Computed values

With r2SCAN, we obtain for a neutral Va_N center in Hf4CN3 (R-3m) an E_vac (most electronegative element) of 3.45 eV and a vacancy-induced Δμ_tot of 0.00 μ_B.
With r2SCAN, we obtain for a neutral Va_Ir center in HoIr (Pm-3m) (remark: 4f moments left out) an E_vac (most electronegative element) of 1.27 eV and a vacancy-induced Δμ_tot of 1.1 μ_B.
Calculations on a neutral Va_O center in ordered inverse spinel Zn2SnO4 (P4122) with HSE06 yield an E_vac (most electronegative element) of 4.16 eV and a vacancy-induced Δμ_tot of 0.00 μ_B.